{"formula": "rhombohedral Sr3Si9B36C", "sg": "R3m, rhombohedral", "xc": "r2SCAN, for one domain at 0 K", "size of the longitudinal piezoelectric coefficient d along c [pC/N]": 0.0}
{"formula": "orthorhombic bismuth zinc oxyborate", "sg": "Pba2, orthorhombic", "xc": "r2SCAN, for one domain at 0 K", "size of the longitudinal piezoelectric coefficient d along c [pC/N]": 0.4}
{"formula": "orthorhombic Mg2AsN3", "sg": "Cmc21, orthorhombic", "xc": "r2SCAN, for one domain at 0 K", "size of the longitudinal piezoelectric coefficient d along c [pC/N]": 15.5}
{"formula": "Zn3BeO4", "sg": "I-42m", "xc": "r2SCAN, for one domain at 0 K", "size of the longitudinal piezoelectric coefficient d along c [pC/N]": 0.0}
{"formula": "Cs2Te3", "sg": "Cmc21", "xc": "r2SCAN+rVV10, for one domain at 0 K", "size of the longitudinal piezoelectric coefficient d along c [pC/N]": 12.4}
{"formula": "trigonal Zn3MnS4 (zinc manganese sulfide)", "sg": "P3m1, trigonal", "xc": "r2SCAN+rVV10, for one domain at 0 K", "size of the longitudinal piezoelectric coefficient d along c [pC/N]": 2.6}
{"formula": "benitoite-type BaSi4O9", "xc": "r2SCAN, for one domain at 0 K", "size of the longitudinal piezoelectric coefficient d along c [pC/N]": 0.0}
{"formula": "cubic Mg3ZnTe4 (magnesium zinc telluride)", "sg": "P-43m, cubic", "xc": "r2SCAN+rVV10, for one domain at 0 K", "size of the longitudinal piezoelectric coefficient d along c [pC/N]": 0.0}
{"formula": "Ag2O3", "sg": "Fdd2", "xc": "r2SCAN, for one domain at 0 K", "size of the longitudinal piezoelectric coefficient d along c [pC/N]": 2.2}
{"formula": "hexagonal Cs3VF8 (cesium vanadium fluoride)", "sg": "P63mc, hexagonal", "xc": "r2SCAN+U, for one domain at 0 K", "size of the longitudinal piezoelectric coefficient d along c [pC/N]": 10.1}
{"formula": "orthorhombic Bi24Nb2O41 (bismuth niobium oxide)", "sg": "P222, orthorhombic", "xc": "r2SCAN, for one domain at 0 K", "size of the longitudinal piezoelectric coefficient d along c [pC/N]": 0.0}
{"formula": "tetragonal MgMnTe2 (magnesium manganese telluride)", "sg": "P-4m2, tetragonal", "xc": "r2SCAN, for one domain at 0 K", "size of the longitudinal piezoelectric coefficient d along c [pC/N]": 0.0}
{"formula": "tetragonal NiRhTeO6", "sg": "P42nm, tetragonal", "xc": "PBEsol+U, for one domain at 0 K", "size of the longitudinal piezoelectric coefficient d along c [pC/N]": 0.9}
{"formula": "Ca3CdTe4", "sg": "P-43m", "xc": "r2SCAN, for one domain at 0 K", "size of the longitudinal piezoelectric coefficient d along c [pC/N]": 0.0}
{"formula": "CdAlAsSe", "sg": "Pca21", "xc": "r2SCAN, for one domain at 0 K", "size of the longitudinal piezoelectric coefficient d along c [pC/N]": 1.8}
{"formula": "tetragonal CdZn4O5 (cadmium zinc oxide)", "sg": "I-4m2, tetragonal", "xc": "r2SCAN, for one domain at 0 K", "size of the longitudinal piezoelectric coefficient d along c [pC/N]": 0.0}
{"formula": "stannite Cu2ZnSiTe4", "sg": "I-42m", "xc": "r2SCAN+rVV10, for one domain at 0 K", "size of the longitudinal piezoelectric coefficient d along c [pC/N]": 0.0}
{"formula": "NbCoGe", "sg": "F-43m", "xc": "r2SCAN, for one domain at 0 K", "size of the longitudinal piezoelectric coefficient d along c [pC/N]": 0.0}
{"formula": "half-Heusler yttrium platinum antimonide", "xc": "r2SCAN, for one domain at 0 K", "size of the longitudinal piezoelectric coefficient d along c [pC/N]": 0.0}
{"formula": "orthorhombic Hg2BeTe3 (mercury beryllium telluride)", "sg": "Imm2, orthorhombic", "xc": "r2SCAN, for one domain at 0 K", "size of the longitudinal piezoelectric coefficient d along c [pC/N]": 2.2}
{"formula": "chalcopyrite MgSiAs2", "sg": "I-42d", "xc": "r2SCAN+rVV10, for one domain at 0 K", "size of the longitudinal piezoelectric coefficient d along c [pC/N]": 0.0}
{"formula": "Zn3MnFe8O16", "sg": "P-4m2", "xc": "r2SCAN+U, for one domain at 0 K", "size of the longitudinal piezoelectric coefficient d along c [pC/N]": 0.0}
{"formula": "zinc telluride", "xc": "PBEsol, for one domain at 0 K", "size of the longitudinal piezoelectric coefficient d along c [pC/N]": 0.0}
{"formula": "orthorhombic Cu2ZnSiSe2S2", "sg": "Pmn21, orthorhombic", "xc": "r2SCAN, for one domain at 0 K", "size of the longitudinal piezoelectric coefficient d along c [pC/N]": 1.6}
{"formula": "BaSb2B2O7", "sg": "R32", "xc": "r2SCAN, for one domain at 0 K", "size of the longitudinal piezoelectric coefficient d along c [pC/N]": 0.0}
{"formula": "orthorhombic Cu3PSe2S2", "sg": "Pmn21, orthorhombic", "xc": "r2SCAN, for one domain at 0 K", "size of the longitudinal piezoelectric coefficient d along c [pC/N]": 1.8}
{"formula": "Mg3CdS4", "sg": "P-43m", "xc": "r2SCAN+rVV10, for one domain at 0 K", "size of the longitudinal piezoelectric coefficient d along c [pC/N]": 0.0}
{"formula": "MgZnS2", "sg": "Pna21", "xc": "r2SCAN+rVV10, for one domain at 0 K", "size of the longitudinal piezoelectric coefficient d along c [pC/N]": 6.5}
{"formula": "Ba2Lu2O5", "sg": "Ima2", "xc": "r2SCAN, for one domain at 0 K", "size of the longitudinal piezoelectric coefficient d along c [pC/N]": 3.6}
{"formula": "melilite-type K2CoV2O7", "xc": "r2SCAN+U, for one domain at 0 K", "size of the longitudinal piezoelectric coefficient d along c [pC/N]": 0.0}
{"formula": "monoclinic La3SmCr4O12 (lanthanum samarium chromium oxide)", "sg": "Pm, monoclinic", "xc": "r2SCAN+U, for one domain at 0 K", "size of the longitudinal piezoelectric coefficient d along c [pC/N]": 0.1}
{"formula": "rhombohedral Y9Al5S21 (yttrium aluminum sulfide)", "sg": "R3, rhombohedral", "xc": "r2SCAN, for one domain at 0 K", "size of the longitudinal piezoelectric coefficient d along c [pC/N]": 11.2}